Simulation summary

formula, space group, case, expt., method, remark, E_surf [J m⁻²]
hexagonal Ru4Pt (10-10), P6_3/mmc, d_slab = 4.7 Å, -, r²SCAN, -, 2.6
monoclinic SrAu2Sn2 (010), P2_1/m, d_slab = 4.6 Å, -, r²SCAN, -, 0.6
hexagonal Mn4AlSnC2 (11-20), P-6m2, d_slab = 7.3 Å, -, r²SCAN, not the ground state; doubtful, 1.4
cubic Sc6Sn2O (111), Fm-3m, d_slab = 5.1 Å, -, HSE, doubtful: it includes the strain energy of another functional's geometry, 1.1
cubic Fe (elemental iron), Fm-3m, "(001)-oriented surface, d_slab = 3.4 Å", Fe (phase not stated): mean surface energy 2.1 J/m² (generally measured just below melting point), DFT-LDA, doubtful: it includes the strain energy of another functional's geometry, 3.6
orthorhombic LaO3 (001), Cmcm, d_slab = 8.3 Å, -, GGA-PBEsol, -, 0.6
tetragonal ordered CdSe0.5Te0.5 (100), P4/nmm, d_slab = 8.3 Å, -, GGA-PBEsol, -, 0.2
TlCuTiTe3, P21/m, "(010) surface, 5.8 Å film", -, HSE, doubtful: it includes the strain energy of another functional's geometry, 0.4
tetragonal Pd4Au4Ag (100), I4/mmm, d_slab = 4.2 Å, -, PET-MAD-S 1.6 (machine-learned potential), -, 1.5
tetragonal TiNb2As (110), I-4, d_slab = 14.4 Å, -, HSE, doubtful: it includes the strain energy of another functional's geometry, 1.8
Nb3Pd2, I4/mmm, "(101) surface, 8.3 Å film", -, HISS, doubtful: it includes the strain energy of another functional's geometry, 2.5
hexagonal BaPdIn (10-10), P-62m, d_slab = 13.4 Å, -, HSE, doubtful: it includes the strain energy of another functional's geometry, 0.5